First-principles data

Task: estimate the DFT-HSE06 result for CoSc6Br10 in P-1.
Answer: calculated VBM–CBM gap 0.97 eV

Q: What does DFT-HSE06 give for Li5UO5 in #12?
A: The calculated VBM–CBM gap is 3.89 eV.

Q: What does DFT-r2SCAN give for La5Co2B6 in #166?
A: The calculated VBM–CBM gap is 0.00 eV.

Q: What does r²SCAN+U give for MnSO4 in #31?
A: The calculated VBM–CBM gap is 4.99 eV.

Task: estimate the DFT-HSE06 result for K2PrErS4 in #10 (remark: 4f levels left out).
Answer: calculated VBM–CBM gap 3.11 eV

Task: estimate the DFT-HSE06 result for BaMo6Te8 in #148.
Answer: calculated VBM–CBM gap 0.00 eV

Task: estimate the r²SCAN+U+rVV10 result for Tl2Cu3(AsF6)F6 in R-3m.
Answer: calculated VBM–CBM gap 0.00 eV

Q: What does DFT-r2SCAN give for Y3Fe2Al4 in #2?
A: The calculated VBM–CBM gap is 0.00 eV.

Q: What does r²SCAN+rVV10 give for C2H6CsF2Ga in #15?
A: The calculated VBM–CBM gap is 5.14 eV.

Task: estimate the DFT-r2SCAN result for LiCeOSe in P4/nmm.
Answer: calculated VBM–CBM gap 0.69 eV

Q: What does DFT-HSE06 give for NaCaPaO4 in #74?
A: The calculated VBM–CBM gap is 5.25 eV.

Task: estimate the r²SCAN+U result for Mg3FeO4 in #2.
Answer: calculated VBM–CBM gap 2.92 eV

Q: What does DFT-HSE06 give for BaThSb2 in #166?
A: The calculated VBM–CBM gap is 0.28 eV.

Task: estimate the DFT-HSE06 result for NaAcTiO4 in #129.
Answer: calculated VBM–CBM gap 4.18 eV

Task: estimate the DFT-HSE06 result for Cs2Tl3AgF12 in #166.
Answer: calculated VBM–CBM gap 2.52 eV

Q: What does DFT-r2SCAN give for La4AgC in C2/c?
A: The calculated VBM–CBM gap is 0.00 eV.